Simulation summary

We ran DFT-PBEsol on Al₂CuAuO₄ [P6̄m2] and found that its C13 is 101.4 GPa, its C33 is 537.6 GPa, its C44 is 36.28 GPa, its isotropic Poisson ratio (VRH) is 0.317, its polycrystalline P-wave velocity is 6.264 km s⁻¹ and its polycrystalline transverse sound velocity is 3.245 km s⁻¹.
When Ga3AlP4 [Pmm2] is calculated with PET-MAD-S 1.6 (machine-learned potential), the V/N is 20.3 Å³ per atom.
When In2Ga3BAs6 [Pmm2] is calculated with DFT-PBEsol, the ΔE_f is -0.09 eV per atom.
We ran optB88-vdW on Cr₅W [Cmmm] (remark: doubtful: the run may have ended in a false, metastable or unconverged electronic or spin state) and found that its magnetization M is 0.00 μB/atom.
When ZrLi₂AgNaO₄ [Cm] is calculated with DFT-r2SCAN, the electron band mass is 0.61 m_0.
We ran DFT-r2SCAN on SnGa₃AlAs₂Se [Cm] and found that its maximum phonon frequency at Γ (simulation cell) is 347.7 1/cm and its mixing enthalpy with respect to I4̄2m Ga₄SnAs₂Se and I4̄2m Al₄SnAs₂Se is -0.616 meV atom⁻¹.
We ran EAM (force field) on CuPt₂Mo [Pmmm] and found that its B_0 is 207 GPa.
We ran PBEsol+DMFT on TiHf₂GeC₄ [P3m1] and found that its maximum PM-phase persistent d-shell moment is 0.056 Bohr magnetons and its largest equal-time local magnetic moment of any d shell is 1.462 Bohr magnetons.
When AlGaNbTi [Pmmm] is calculated with DFT-PBEsol (remark: without LO-TO splitting), the top zone-centre optical mode is 328 1/cm.
We ran DFT-PBEsol on Cu₄Zn₅ [I4/mmm] and found that its ΔE_f is -0.08 eV per atom.
We ran MACE-MPA-0 (machine-learned potential) on WVNbTi [F4̄3m] (at 3 GPa) and found that its lowest zone-centre optic mode frequency (negative when imaginary) is 159.7 1/cm.
When ordered Sr₀.₇₅Ca₀.₂₅AuP [C2/m] is calculated with PET-OMat-S (machine-learned potential), the VRH shear modulus G is 33.54 GPa, the E_Hill is 85.88 GPa, the maximum phonon frequency at Γ (simulation cell) is 295.4 1/cm, the mixing enthalpy with respect to P63/mmc SrAuP and P63/mmc CaAuP is 4.918 meV atom⁻¹, the isotropic Poisson ratio (VRH) is 0.280 and the polycrystalline P-wave velocity is 3.880 km s⁻¹.